Crystal  Symmetry  Case  Functional  Remark  Electron band mass [m0]
YLa$_{3}$O$_{6}$  P3m1  (0001)-plane biaxial strain: +1%  DFT-PBE  doubtful  1.25
NbTaLi$_{2}$O$_{6}$  R3  at p = 4 GPa  DFT-r2SCAN  doubtful  1.20